Computed values

Within HSE06 on r2SCAN geometries, an O atom (bonded to 2 In and 1 Ga; 3.06 Å from the defect) at interstitial H (charge -1; as a hydroxyl; nearest metals Zn at 2.4 Å, Zn at 2.6 Å, In at 2.8 Å, In at 2.8 Å and In at 2.9 Å) in amorphous InGaZnO4 (remark: such values missed their lab check; a learned potential made the glass; it may ionize in a larger cell; metals trap two of the electrons, and in HSE06 such forms are almost never as stable as charge +1) is found to have a NQCC C_Q for ¹⁷O of 5.25 MHz.